MAX-phase V2GaN(10-10) by r2SCAN+rVV10 -> surface energy 1.86 J/m²
D022 TiAl3(101) [I4/mmm, No. 139] by r2SCAN -> work function 4.38 eV
YAg40Sb7S32 [Cm] by r2SCANh -> net magnetic moment 0.00 μB per atom
Ba8Sr7TcO2(O2)15 [P1] by r2SCAN (remark: the magnetic order is undecided) -> net magnetic moment 0.06 μB per atom
Hf2N(111) [P4_2/mnm, No. 136] by PBEsol -> surface energy 2.31 J/m²
Gd4CCl5 [C2/m] by r2SCAN -> shear modulus 22 GPa, Young's modulus 56 GPa
Zn3Al2Te6 [C2, No. 5], neutral V_Te by r2SCAN+rVV10 -> change of the net moment by a vacancy 0.00 μB
Mn3ReO6(010) [Pc, No. 7] by RPBE -> adsorption energy of OH by RPBE -0.87 eV, adsorption energy of OOH by RPBE 2.58 eV, adsorption energy of OH less that of OOH by RPBE -3.446 eV
srilankite ZrTi2O6 by r2SCAN -> formation energy -3.46 eV per atom
Li2BaSi [Pmmn, No. 59] by r2SCAN+rVV10 -> elongation of the equilibrium shape 1.07, flatness of the equilibrium shape 1.029, share of the equilibrium shape on its main form of face 31 %, mean surface energy of the equilibrium shape 0.61 J/m², formation energy of a 5 nm particle -0.224 eV per atom, sphericity of the equilibrium shape 0.93
Rb2MoF8 [Pnma] by r2SCAN+rVV10 -> shear modulus 11 GPa, Young's modulus 29 GPa
sillenite-type Bi12GeO20 by r2SCAN+rVV10 -> calculated band gap 2.85 eV [experiment: optical gap = 3.0 eV (approximate absorption edge)]
Zr5SiSb3(11-20) [P6_3/mcm, No. 193] by r2SCAN -> surface energy 1.37 J/m²
PdSbTe [P213], (100) surface by r2SCAN -> adsorption energy of whole H2O in r2SCAN -0.20 eV
BiCu8In4Al4Te15 [P1, No. 1] by HSEsol -> volume 28.2 Å³ per atom
Rb3TlO3 [P2_1/c, No. 14] by r2SCAN -> shear modulus 10 GPa, Young's modulus 28 GPa
TiV2WSb4O20 [P2], (011) surface by r2SCAN+rVV10 -> surface energy 0.69 J/m²
Li3SbS4 [Pmn2_1, No. 31] by r2SCAN -> density 2.56 g/cm³, energy above competing phases -30 meV/atom, cohesive energy 3.38 eV/atom
Zn8Ge8Sb15Te [C2] by HSEsol -> net magnetic moment 0.00 μB per atom
face-centered tetragonal In(101) by r2SCAN -> work function 3.91 eV [experiment: In (tetragonal, I4/mmm): work function = 4.12 eV]
AgGeSiP3 [Cm, No. 8], Fe_i by the study of a defect (r2SCAN, against HSE06's band edges) -> defect's formation energy in mid-gap, under the growth that favours it 2.92 eV
CaZrV2O8 [C2/c, No. 15] by r2SCAN+rVV10 -> formation energy -3.12 eV per atom
LaBi3Ni4O12 [P1, No. 1] by r2SCANh -> calculated least direct gap 1.69 eV, density 8.50 g/cm³, energy above competing phases 46 meV/atom
InAl2N3 [Cmc2_1, No. 36] by LDA -> density 5.04 g/cm³, energy above competing phases 5 meV/atom
Ta2Si [I4/mcm], (103) surface by r2SCAN -> work function 4.13 eV
CaAcIn(10-12) [P6_3/mmc, No. 194] by r2SCAN -> work function 3.15 eV
La2HgO2S2 [P4_2/nmc, No. 137] by r2SCAN -> volume 20.7 Å³ per atom
Zr2PtSi2(20-1) [C2/m, No. 12], slab: large by RPBE -> adsorption energy of H by RPBE -0.676 eV
MgFeGaO4 [P4122], (001) surface by r2SCAN+U -> surface energy 1.56 J/m²
Ti4TaC4(001) [I4/m, No. 87] by r2SCAN (remark: on (001), with the saddle 0.16 eV below the gas) -> barrier to splitting gaseous NH3 in r2SCAN 0.00 eV
NiIrSb6(010) [C2/m, No. 12], no spin by r2SCAN+rVV10 -> surface energy 0.85 J/m²
InAsS4 [I-4, No. 82], Ru_In by r2SCAN+rVV10, against HSE06's band edges -> defect's donor level, below the conduction-band bottom 1.68 eV, defect's acceptor level, above the valence-band top 1.91 eV, defect's deepest level, from the nearer band edge 1.25 eV